DFT results

Calculations on GaAl<sub>2</sub>P<sub>3</sub> in C222<sub>1</sub> with evGW0@r²SCAN yield a theoretical smallest direct gap of 2.252 eV.

With DFT-LDA, we obtain for lead(IV) sulfide in I4/mcm ([100] axis strained uniaxially by +3.6%) a volume of 22.5 Å^3/atom.

With r²SCAN+rVV10, we obtain for CdHfN<sub>2</sub> in I4<sub>1</sub>/amd an E<sub>form</sub> of -0.98 eV atom⁻¹.

Calculations on Li<sub>3</sub>YSc<sub>2</sub>S<sub>3</sub>Te<sub>3</sub> in P31m (-1.6% equibiaxial strain in (10-10)) with HSE06 hybrid DFT yield a theoretical smallest direct gap of 2.400 eV, a total energy per atom referenced to zero strain of 3.444 meV atom⁻¹ and a direction-averaged in-plane stress σ<sub>ip</sub> (positive for tension) of -1.416 GPa.